formula  case  method  remark  result
wz-GaN with a cation-site B concentration of 8.33%  (0001) film, in-plane biaxial strain -2%, a single quasi-random Ga44B4N48 configuration, best (lowest) unconstrained path found for reversing P in 48 f.u.  r2SCAN+rVV10  -  volume per cation site (at the transition state) 21.45 Å³; c/a ratio (at the transition state) 1.724; computed band gap (at the transition state) 2.38 eV
Al,Ga-codoped polar orthorhombic (Pca2_1) Hf0.5Zr0.5O2 with Al on 6.25% and Ga on 6.25% of the cation sites and compensating vacancies on 3.12% of the O sites  fully relaxed Hf14Zr14Al2Ga2O62 supercell, one special quasi-random structure  r2SCAN+rVV10  the polar phase is strongly distorted  volume per cation site 33.20 Å³; mean polar displacement of the anions from their fluorite sites 0.188 Å
orthorhombic Pca2₁ HfO2  (011) film, biaxial strain ε = -1%, uniform switching, spacer layer becoming polar and polar layer becoming spacer  r2SCAN+rVV10  -  volume per cation site (at the transition state) 32.91 Å³; computed band gap (at the transition state) 5.26 eV
wurtzite AlN with Be on 6.25% of the cation sites and compensating vacancies on 2.08% of the N sites  stress-free, one quasi-random Al45Be3N47 cell, uniform polarization reversal through the layered hexagonal structure  r2SCAN+rVV10  -  volume per cation site (at the transition state) 19.38 Å³; c/a ratio (at the transition state) 1.293; computed band gap (at the transition state) 1.66 eV
cubic zinc-blende Al0.67Sc0.33N with 8.33% of the cations substituted by Ga  fully relaxed Al28Sc16Ga4N48 supercell, one special quasi-random structure  r2SCAN+rVV10  -  volume per cation site 23.41 Å³
layered hexagonal (held flat) GaN with Gd on 8.33% of the cation sites  clamped to the wurtzite phase's (0001) plane at +1% biaxial strain, one quasi-random Ga44Gd4N48 cell  r2SCAN+rVV10  -  volume per cation site 23.18 Å³; c/a ratio 1.534; mean in-plane stress (positive if tensile) -12.0 GPa
Mg,O-codoped wurtzite GaN with 4.17% of the cation sites occupied by Mg and 4.17% of the anion sites by O  fully relaxed Ga46Mg2N46O2 supercell, one special quasi-random structure  r2SCAN+rVV10  -  volume per cation site 22.71 Å³; c/a ratio 1.626; mean internal parameter u 0.3774
halite-type GaN with erbium replacing 25% of the host cations  fully relaxed Ga36Er12N48 supercell, one special quasi-random structure  r2SCAN+rVV10  -  volume per cation site 21.91 Å³
wurtzite-structure AlN containing 16.7 at.% magnesium and 16.7 at.% titanium relative to total cations  (0001) layer biaxially strained by -3%, one Al32Mg8Ti8N48 quasirandom cell, no configurational averaging  r2SCAN+rVV10  -  volume per cation site 21.22 Å³; c/a ratio 1.661; mean internal parameter u 0.3754; mean in-plane stress (positive if tensile) -12.2 GPa
Mg/Zr co-substituted AlN in the layered hexagonal phase, kept flat, with cation-site fractions of 4.17% and 4.17%, respectively  fully relaxed Al44Mg2Zr2N48 supercell, one special quasi-random structure  r2SCAN+rVV10  -  volume per cation site 19.95 Å³; c/a ratio 1.258
polar orthorhombic (Pca21) ZrO2 with uncompensated vacancies on 3.12% of the O sites  (001) film at -2% biaxial strain, Zr32O62 cell  r2SCAN+rVV10  -  volume per cation site 32.89 Å³; mean polar displacement of the anions from their fluorite sites 0.320 Å; mean in-plane stress (positive if tensile) -9.5 GPa
tetragonal (P42/nmc) HfO2 co-doped with Gd on 6.25% and Si on 3.12% of the cation sites, with compensating vacancies on 1.56% of the O sites  fully relaxed Hf29Gd2SiO63 supercell, one special quasi-random structure  r2SCAN+rVV10  the tetragonal cell is distorted, and is tetragonal only on average; the atoms moved further after the cell was relaxed, which leaves some stress  volume per cation site 33.15 Å³
cubic zinc-blende AlN with 4.17% of the cations substituted by B  fully relaxed Al46B2N48 supercell, one special quasi-random structure  r2SCAN+rVV10  -  volume per cation site 20.37 Å³
wurtzite-structure GaN containing 8.33 at.% zinc and 8.33 at.% zirconium relative to total cations  (0001) layer biaxially strained by 0%, one Ga40Zn4Zr4N48 quasirandom cell, no configurational averaging  r2SCAN+rVV10  -  volume per cation site 23.37 Å³; c/a ratio 1.611; mean internal parameter u 0.3800; mean in-plane stress (positive if tensile) 0.0 GPa
polar orthorhombic (Pca21) ZrO2 with Ge on 6.25% of the cation sites  (001) layer under equibiaxial strain of +2%, one Zr30Ge2O64 special quasi-random cell, domain-wall-free switching through Pbcm with oxygen displaced across the cation layers  r2SCAN+rVV10  -  volume per cation site (at the transition state) 33.58 Å³; computed band gap (at the transition state) 3.50 eV
polar o-Hf0.5Zr0.5O2 with 3.12% of the cations replaced by Mg and 1.56% of the O sites left vacant as compensation  epitaxial constraint: polar phase (111), biaxial strain +3%, orientation of lowest energy for this phase, 1 SQS, Zr16Hf15MgO63  r2SCAN+rVV10  -  volume per cation site 34.62 Å³; mean in-plane stress (positive if tensile) 8.8 GPa
wz-Al0.67Sc0.33N with a cation-site Y concentration of 8.33%  (0001) layer biaxially strained by 0%, one Al28Sc16Y4N48 quasirandom cell, no configurational averaging  r2SCAN+rVV10  -  volume per cation site 24.07 Å³; c/a ratio 1.510; mean internal parameter u 0.3999; mean in-plane stress (positive if tensile) 0.0 GPa
La-doped, O-deficient tetragonal Hf0.5Zr0.5O2 (P42/nmc) with La on 12.5% of cation sites and compensating vacancies on 3.12% of O sites  epitaxial constraint: polar phase (111), biaxial strain -2%, orientation of lowest energy for this phase, 1 SQS, Hf14Zr14La4O62  r2SCAN+rVV10  the tetragonal cell is distorted, and is tetragonal only on average  volume per cation site 34.29 Å³; mean in-plane stress (positive if tensile) -2.9 GPa
polar orthorhombic (Pca21) ZrO2 with Gd on 6.25% of the cation sites and compensating vacancies on 1.56% of the O sites  (001) film at +3% biaxial strain, one quasi-random Zr30Gd2O63 cell  r2SCAN+rVV10  -  volume per cation site 35.87 Å³; mean polar displacement of the anions from their fluorite sites 0.227 Å; mean in-plane stress (positive if tensile) 10.6 GPa
polar o-ZrO2 with 3.12% of the cations replaced by Ba and 1.56% of the O sites left vacant as compensation  (111) layer under equibiaxial strain of -1%, one Zr31BaO63 special quasi-random cell, domain-wall-free switching through Pbcm with oxygen displaced across the cation layers  r2SCAN+rVV10  -  volume per cation site (at the transition state) 33.28 Å³; computed band gap (at the transition state) 3.96 eV
wurtzite-structure AlN containing 8.33 at.% calcium and 8.33 at.% zirconium relative to total cations  (0001) layer biaxially strained by +3%, one Al40Ca4Zr4N48 quasirandom cell, no configurational averaging  r2SCAN+rVV10  -  volume per cation site 23.22 Å³; c/a ratio 1.488; mean internal parameter u 0.3983; mean in-plane stress (positive if tensile) 9.9 GPa
wurtzite Al0.75Sc0.25N with La on 16.7% of the cation sites  (0001) film at +3% biaxial strain, one quasi-random Al28Sc12La8N48 cell, uniform polarization reversal through the layered hexagonal structure  r2SCAN+rVV10  -  volume per cation site (at the transition state) 24.42 Å³; c/a ratio (at the transition state) 1.356; computed band gap (at the transition state) 1.59 eV
Sc,F-codoped polar orthorhombic ZrO2 (Pca2₁) with Sc on 6.25% of cation sites and F on 3.12% of anion sites  fully relaxed Zr30Sc2O62F2 supercell, one special quasi-random structure  r2SCAN+rVV10  -  volume per cation site 33.87 Å³; mean polar displacement of the anions from their fluorite sites 0.286 Å
wz-GaN with a cation-site Sc concentration of 50%  zero stress, single Ga24Sc24N48 SQS, lowest-energy unconstrained switching path found, 48 f.u. reversed  r2SCAN+rVV10  -  volume per cation site (at the transition state) 24.84 Å³; c/a ratio (at the transition state) 1.386; computed band gap (at the transition state) 1.98 eV